Simulation summary

crystal & case & method & remark & result \\
\hline
hydrogen-covered (000$\bar{1}$) surface of 4H-SiC & reaction SiH4(g) + H* → SiH3* + H2(g) (exchange with a surface group; the molecule's Si atom gives one of its own H atoms to the leaving group, and takes the surface's) at a surface C atom, 0.98 nm² cell & r2SCAN+rVV10 & not checked against measurements; a higher saddle may lie on the way; an unconfirmed saddle & activation energy E$_{a}$ measured from the adsorbed state 2.88 eV; energy of the transition state with respect to the infinitely separated reactants 2.71 eV; reverse activation barrier E$_{a}$,r with respect to the adsorbed products 2.95 eV; effective barrier with desorption included (largest climb from any state to a later one along the reaction path) 2.88 eV \\
aqueous half-reaction [Pd(OH)6]²⁻ + 2 H⁺ + 2 e⁻ ⇌ [Pd(OH)4]²⁻ + 2 H2O & - & ωB97M-V/SMD//B3LYP-D4 with 12 explicit outer waters & the method's mean absolute error on like measurements is 0.19 V & E⁰ vs. standard hydrogen electrode 1.38 V \\